Simulation summary

We ran r2SCAN+rVV10 on a cubic SrF₂ (110)/cubic Au (110) stack (remark: this method missed its lab check) and found that its static permittivity of the film along the normal is 6.40.